Calculated properties

PBEsol predicts that Pb substituting for Sn in Si2GeSn (space group P-4m2) (under +2.4% of biaxial strain in the (001) plane, 12.5% Pb) has a computed occupied-unoccupied gap of 0.000 eV.